Computed values

When the reaction Si-CH3 + NH3 → Si-NH2 + CH4 of one molecule with one Si-CH3 bond in hydrogenated amorphous silicon carbonitride (SiCN:H) with 39% H (modelled as Si36N22C28H54) (at one 1.87 Å bond picked for a low transition state, with the attacked Si bonded to 2 N and 2 C, and the leaving C to 3 H and 1 Si at angles of 109°, 110° and 114° to the bond) is calculated with PBE0-D3(BJ) on r²SCAN+rVV10 geometries (remark: barely checked against measurements; the glass is a bond-switching model; probably about 0.2 eV too low, to judge by coupled cluster on molecules), the barrier height ΔE‡ relative to the infinitely separated molecule and glass is 1.57 eV and the activation barrier ΔE‡ referenced to the molecule's most stable precursor state at the bond is 1.88 eV.